formula & symmetry & case & theory & average distance between the defect C and its 3 neighbouring Ge atoms in a supercell of 64 lattice sites sampled at a single k-point [Å] \\
\hline
diamond-cubic Ge & Fd$\bar{3}$m & nearest-neighbor V$_\text{Ge}$–C$_\text{Ge}$ pair, C3v-symmetric defect of charge -3, computed at the measured unit-cell dimensions & HSE06 & 1.992 \\